Computed values

At the DFT-LDA level, a superlattice of alternating rutile TiO$_{2}$ and SiO$_{2}$ layers in the (001) orientation (1 and 1 cation planes in turn, stress-free, space group Cmmm, the ideal rutile cell's axes a ≤ b, single domain at 0 K and fixed strain) (remark: the same calculation in r2SCAN+rVV10 missed its lab check; functionals disagree over twofold along one direction; undoped rutile TiO2 comes out much too soft) shows a lowest eigenvalue of ε(0) of 18.9, a middle eigenvalue of the static dielectric tensor of 31.0 and a largest principal zero-frequency dielectric constant of 206.
According to CCSD(T)//ωB97X-D3(BJ), RhCl3 + N2H4 → Rh(NH2NH)Cl2 + HCl (gas-phase protonolysis) (remark: the same calculation in ωB97M-V missed its lab check on transition metals' reaction enthalpies; a ground state's spin is unsure) has a 298 K reaction enthalpy of -115.5 kJ mol⁻¹.
According to r2SCAN+rVV10, La,Sc-codoped m-Hf$_{0.5}$Zr$_{0.5}$O$_{2}$ (P21/c), 3.12% La and 3.12% Sc per cation site, compensating V_O on 1.56% of O sites (stress-free, one quasi-random Hf15Zr15LaScO63 cell) (remark: not checked against measurements) has a bulk modulus (Voigt–Reuss–Hill average) of 173 GPa and an isotropic aggregate shear modulus, (G$_{V}$ + G$_{R}$)/2 of 93 GPa.
At the r2SCAN-D4//PBE0-D3(BJ) level, the gas-phase reaction RhBr3 → RhBr2 + Br (remark: not checked against measurements; a ground state's spin is unsure) shows a BDE at 298 K of 201.5 kJ mol⁻¹.
According to hybrid DFT (HSE06), interstitial Ir in alpha-quartz SiO2 (space group P3221) (in its lowest form at each charge) (remark: not checked against measurements) has an Ω$_{rel}$ at q = 0 of 31.5 Å^3.
At the DFT (r2SCAN) level, N on O's site in amorphous In-Ga-Zn oxide (In:Ga:Zn = 2:1:2) (at an O site originally bonded to Zn at 1.98 Å, In at 2.08 Å, In at 2.09 Å, Fermi level at the conduction band minimum, against ½N2 and ½O2) (remark: a learned potential made the glass; not checked against measurements, and a related check on crystals missed; a single hole may be bound too weakly; one site in one model) shows an energy of formation for charge state 0 of 4.45 eV.
At the DFT (r2SCAN) level, an In atom (bonded to 5 O; 2.57 Å from the defect) at an O vacancy holding two H (charge +2; as one H on metal and a hydroxyl; the missing O was bonded to 3 In and 1 Zn; nearest metals In at 2.1 Å, In at 2.1 Å, In at 2.6 Å, Zn at 2.7 Å and Ga at 3.2 Å) in a-InGaZnO$_{4}$ (cooling rate 3 K/ps) (remark: such values missed their lab check, which had only other elements; a learned potential made the glass) shows a QCC C_Q for In-115 of 198 MHz and an EFG asymmetry parameter η of 0.28.
According to ωB97M-V//ωB97X-D3(BJ), gaseous CoF(OH) (name: fluoro(hydroxo)cobalt) has a spin multiplicity of the ground state of 4.
At the harmonic transition-state theory on rev-vdW-DF2 level, the dissociation step *CH$_{3}$C(C)NC → *CH$_{3}$CC + *CN on the (110) facet of CoAl terminated by both Al and Co (remark: this method missed its lab check on barriers) shows a log10 of the backward rate constant in site⁻¹ s⁻¹ at 300 °C and unit coverages of 3.7.
According to RPBE//rev-vdW-DF2, the H-transfer step from adsorbed BHCl$_{2}$ to the Ru(0001) surface, BHCl$_{2}$* → BCl$_{2}$* + H* has a forward barrier E$_{a}$,fwd, referenced to the adsorbed reactant of 0.17 eV and an apparent activation barrier, referenced to the gas-phase reactant of -0.87 eV.
At the scalar-relativistic Hartree-Fock level, a free pair of neutral cobalt and tellurium atoms (lowest electronic state found, classical scattering by the repulsive part of the potential, by centre-of-mass energy) (remark: not checked against measurements) shows a cross section for momentum transfer at an energy of 100 eV of 4.54 Å², a cross section for momentum transfer at an energy of 300 eV of 2.84 Å², a cross section for momentum transfer at an energy of 1000 eV of 1.52 Å² and a cross section for momentum transfer at an energy of 3000 eV of 0.802 Å².
At the rev-vdW-DF2//r2SCAN+rVV10 level, the removal of one surface atom as CuO(g) on bare Cu(100) following oxygen adsorption, 15.8 × 10¹⁴ cm⁻² O added (1.01 nm² cell) (remark: not checked against measurements; a rebuilt layer, which a real surface needn't reach; an upper bound; r2SCAN+rVV10's magnetism here may be an artefact) shows an E$_{removal}$ (easiest site found, any ligands from the surface) of 4.58 eV.
At the transition-state theory on rev-vdW-DF2//r2SCAN+rVV10 level, the ligand transfer F* + SiCl4 → Cl* + SiFCl3, which hands Cl to a top Hf atom (originally bonded to 5 F and 1 O) on amorphous HfO$_{2}$ (6.7 F nm⁻²) (1.19 nm² cell) (remark: r2SCAN+rVV10 missed its lab check on barriers; one patch of a glass that a learned potential made; the surface is metastable, as it has a lower form) shows a log10 r (r in s⁻¹ per free site) from the gas phase at 1 Torr, 150 °C of -4.0, a log10 r (r in s⁻¹ per free site) from the gas phase at 1 Torr, 250 °C of -3.2, a log10 r (r in s⁻¹ per free site) from the gas phase at 1 Torr, 350 °C of -2.6, a log10 of the rate constant (s⁻¹) from the adsorbed state at 150 °C of 2.2, a log10 of the rate constant (s⁻¹) from the adsorbed state at 250 °C of 4.0 and a log10 of the rate constant (s⁻¹) from the adsorbed state at 350 °C of 5.2.
According to transition-state theory on rev-vdW-DF2//r2SCAN+rVV10, the reaction [C2H2N3]* + Ru(tmm)(CO)3 → [C2H2N3]Ru(tmm)(CO)2* + CO (Ru(tmm)(CO)3 = tricarbonyl(trimethylenemethane)ruthenium) at a full inhibitor layer of 1,2,4-triazole (bound by triazole → C2H2N3* + ½ H2; 5.6 per nm²), less one molecule per cell, on TiN (100), bare (1.78 nm² cell, gas at 10 Pa) (remark: not checked against measurements; its electronic state is in doubt; with estimated vibrations) has an Arrhenius activation energy for reaction from the adsorbed state (250 °C) of 1.42 eV, a log10(k/s⁻¹) from the adsorbed state at 250 °C of -2.4, a log10(k$_{rev}$/s⁻¹) at 250 °C of 8.0 and a lg of the reactive collision probability at the surface at 250 °C of -14.2.
According to HSE06-D3(BJ)//r2SCAN+rVV10, the reaction Si* + F* + HNMe2(g) → Si(NMe2)* + HF(g) at a top Si atom (originally bonded to 3 N and 1 F) on (0001) surface of β-Si$_{3}$N$_{4}$ covered with 6.0 F/nm² and 6.0 NH/nm² (1.50 nm² cell) (remark: not checked against measurements) has an energy change on ligand uptake of 0.85 eV.
According to DFT (r2SCAN), PuNi3-type Ir$_{3}$Y has a hexagonal lattice constant a of 5.275 Å and a cell dimension c referred to hexagonal axes of 26.210 Å.
According to B2GP-PLYP-D3(BJ)//ωB97X-D3(BJ), the IrCl3⁻ + NH2⁺ ion-pair channel of gas-phase IrCl3(NH2) under electron impact (remark: not checked against measurements; spin-contaminated; a ground state's spin is unsure) has a thermochemical threshold at 0 K of 10.24 eV.
According to RPBE + Boltzmann transport, B2 ScCu (space group Pm-3m) (remark: the same calculation in r2SCAN missed its lab check) has a phonon contribution to the electrical resistivity at 295 K of 19.3 μΩ·cm, a phonon contribution to the electrical resistivity at 373 K of 24.6 μΩ·cm and a phonon contribution to the electrical resistivity at 673 K of 45.0 μΩ·cm.
According to rev-vdW-DF2, the reaction CH3CH(CH3)OH* → CH3CH(CH3)O* + H* on Ir(111) precovered with 11.6 F per nm² (1.03 nm² cell) (remark: this method missed its lab check on clean surfaces' barriers) has a forward barrier E$_{a}$,fwd, referenced to the adsorbed reactant of 1.39 eV and a ΔE$_{TS}$ relative to the clean surface (gas-phase reference for both) of -0.74 eV.
At the ωB97X-D3(BJ) level, gaseous MoBr(CO)2⁺ (triplet, cation of: bromodicarbonylmolybdenum) (remark: a ground state's spin is unsure) shows a net Hirshfeld charge on the Mo atom of 0.75 e, a net Hirshfeld charge on the Br atom of 0.03 e, a sum of the C and O Hirshfeld charges in each carbonyl ligand of 0.11 e, a spin population (Hirshfeld) of the molybdenum atom of 1.55, a spin population (Hirshfeld) of the bromine atom of 0.25 and a spin population of each coordinated CO from Hirshfeld analysis of 0.10.
According to LAK with a full core hole on r2SCAN geometries, an O atom (neighbours Ga at 1.84 Å (which has 5 O), Ga at 1.85 Å (4 O), Zn at 2.16 Å (5 O), Zn at 2.44 Å (5 O)) in amorphous indium gallium zinc oxide with an atomic ratio of In:Ga:Zn = 1:2:1 (defect-free, quenched sample 1, 1 eV broadening, energy scale calibrated to ZnO's measured peak) (remark: such values missed their lab check; a learned potential made the glass) has an E$_{onset}$ (O K-edge, σ = 0.25 Mb) of 532.68 eV, a centroid energy of the O K-edge absorption spectrum between 528 and 548 eV of 538.46 eV and an energy of the sole O K-edge XANES peak of 535.2 eV.
According to PBEsol + non-self-consistent spin-orbit coupling on rescaled r2SCAN geometries, Pd$_{2}$Si (space group P$\bar{6}$2m, no. 189) has a bulk N(E$_{F}$) of 0.199 states/(eV atom).
At the ωB97M-V/C-PCM//B3LYP-D4 level, the aqueous cleavage of the Ge-H bond of GeH(GeH3)2-H (a cluster model of germanium) by F⁻ (no further explicit waters, etchant at 1 mol/L, direct path with no adduct) (remark: this method missed its lab check; no saddle was found, so a constrained structure stands in for it; in ωB97M-V/SMD it lies below a neighboring minimum, so is no barrier from that side; with so few waters the separated reactants lie too high, so the etchant seems too reactive) shows a ΔG‡ relative to separated reactants (Ge-F forming, Ge-H breaking, 25 °C) of 107.0 kJ mol⁻¹.
According to rev-vdW-DF2, SiH2 adsorbed on Co/Si-terminated CoSi(100) precovered with 12.8 Si per nm² (1.17 nm² cell) (remark: this method missed its lab check on clean surfaces) has a formation energy relative to SiH$_{4}$(g) and H$_{2}$(g) of -0.32 eV and a change in adsorption energy relative to the clean surface (positive = weaker binding) of 0.63 eV.
At the harmonic transition-state theory on rev-vdW-DF2 level, CH$_{3}$O* dissociation to CH$_{3}$* + O* on the NiSi(111) surface exposing both Ni and Si (remark: this method missed its lab check on barriers) shows a lg(k$_{fwd}$/s⁻¹) at 200 °C of -2.1, a lg(k$_{fwd}$/s⁻¹) at 300 °C of 0.7, a lg(k$_{fwd}$/s⁻¹) at 400 °C of 2.6 and a log10 of the backward rate constant in site⁻¹ s⁻¹ at 300 °C and unit coverages of -11.5.
At the r2SCAN+rVV10 level, wurtzite AlN with Lu on 33.3% of the cation sites ((0001) film at -1% biaxial strain, one quasi-random Al32Lu16N48 cell) shows a mean Born effective charge of Al, ⊥ c of 2.62 e, a mean BEC of Al along c of 2.74 e, a mean Born effective charge of Lu, ⊥ c of 2.86 e, a mean BEC of Lu along c of 3.09 e, a mean Born effective charge of N, ⊥ c of -2.70 e and a mean BEC of N along c of -2.85 e.
According to transition-state theory on HSE06-D3(BJ)//r2SCAN+rVV10, the reaction O-H* + Hf(MeCp)2Me(OMe) → O-Hf(MeCp)2Me* + MeOH (Hf(MeCp)2Me(OMe) = methoxo(methyl)bis(methylcyclopentadienyl)hafnium) on Cu2O(100) with 5.6 bridging OH per nm² (a model of copper's native oxide) (1.43 nm² cell, gas at 10 Pa) (remark: r2SCAN+rVV10 missed its lab check on sticking probabilities) has an Arrhenius activation energy for reaction from the adsorbed state (250 °C) of 0.60 eV, a log10(k/s⁻¹) from the adsorbed state at 250 °C of 5.5, a log10(k$_{rev}$/s⁻¹) at 250 °C of 10.6 and a lg of the reactive collision probability at the surface at 250 °C of -2.2.
According to a collision-limit estimate on r2SCAN-D4//PBE0-D3(BJ), the gas-phase reaction InMe2(CH2Ph) → InMe2 + CH2Ph (remark: not checked against measurements) has a log10 of an upper bound on the high-pressure rate constant in s⁻¹ at 200 °C of -1.7, a log10 of an upper bound on the high-pressure rate constant in s⁻¹ at 300 °C of 2.0 and a log10 of an upper bound on the high-pressure rate constant in s⁻¹ at 400 °C of 4.7.
According to DFT (PBEsol), zirconium-doped tetragonal HfO$_{2}$ (P42/nmc) at 25% cation substitution, dopants stacked in consecutive adjacent cation planes normal to the polar structure's b axis (stress-free, Hf24Zr8O64 cell) (remark: the same calculation in r2SCAN+rVV10 missed its lab check) has an energy relative to the polar o-phase (Pca2_1) of 63.0 meV per formula unit.
According to B3LYP-D4/C-PCM, the third transition state in the aqueous cleavage of the Si-N bond of Si(NH2)3-NHSiH3 (a cluster model of silicon nitride) by acetic acid (3 further explicit waters, etchant at 1 mol/L, associative path; at this point: Si-O forms) has a r(Si–N_leaving) of 1.763 Å, a magnitude of the imaginary wavenumber of 77 cm⁻¹, an incipient Si–O bond length of 2.567 Å and an entering group–reaction centre–leaving group angle of 77 deg.
At the r2SCAN + a wind-force scattering model level, the migration of a substitutional Ni impurity atom into a neighboring V_Al in Al (space group Fm$\bar{3}$m, no. 225) (2.83 Å jump with fractional vector 0, 0.5, 0.5) (remark: this method missed its lab check) shows a wind effective valence times resistivity, K, with the current parallel to the atomic jump (negative sign for a wind force along the electron flow) of -264 μΩ·cm.
At the RPBE level, the C11b MoSi2(110) / 7.1 S atoms per nm² / C11b MoSi2(110) junction (listed from the bottom up, close-packed rows parallel) (remark: the same calculation in r2SCAN missed its lab check; an idealized interface; a small or negative work is unsure) shows a work of separation at the weakest cut of 0.09 J m-2.